First-principles data

When the recoil ejection of H from the surface of Si(111), with one H on each top Si atom, then modified (added H: 1.7 per nm²) (kick along the outward normal to the H atom, which has 1 H-Si bond to the surface and is outermost, 1.15 nm² cell at 0 K, one trajectory after a recoil of 3.591 eV) is calculated with r²SCAN molecular dynamics, the maximum restoring force on the H atom is 2.90 eV/Å, the displacement of H along the outward surface normal at the maximum restoring force is 0.53 Å, the polar ejection angle θ as the H clears the surface is 0 deg, the kinetic energy of H parallel to the surface at the moment of escape is 0.00 eV, the slab KE as H clears the surface is 0.03 eV and the maximum substrate atom displacement at the moment of H escape is 0.07 Å.

When the recoil ejection of H from the surface of initially bare Mo(110), then modified (added H: 14.3 per nm²) (kick along the outward normal to the H atom, which has 3 H-Mo bonds to the surface and is outermost, 0.84 nm² cell at 0 K, one trajectory after a recoil of 3.303 eV) is calculated with r²SCAN molecular dynamics, the maximum restoring force on the H atom is 2.10 eV/Å, the displacement of H along the outward surface normal at the maximum restoring force is 0.98 Å, the polar ejection angle θ as the H clears the surface is 25 deg, the kinetic energy of H parallel to the surface at the moment of escape is 0.04 eV, the slab KE as H clears the surface is 0.02 eV and the maximum substrate atom displacement at the moment of H escape is 0.04 Å.